{"formula": "self-trapped-hole peroxide center with net charge +2 in amorphous In-Zn mixed oxide ([In]:[Zn] = 2:1)", "case": "on atoms at most a few Å from an O site at the VB maximum, starting bond distances to In/In/Zn = 2.02/2.03/2.34 Å", "xc": "HISS", "remark": "a learned potential made the glass; not checked against measurements, and a related check on crystals missed; one site in one model; includes a lasting rearrangement of the glass", "(0/+2) defect level below the bottom of the conduction band [eV]": 1.51, "(0/+2) defect level above the top of the valence band [eV]": 1.23}